Calculated properties

the reaction CH3C(CH)CH2* → CH3CCH2* + CH* on Al/Cu-terminated η2-CuAl(001) (axes b < c < a); optB88-vdW//rev-vdW-DF2 (remark: the same calculation in rev-vdW-DF2 missed its lab check); activation barrier from the adsorbed reactant 2.35 eV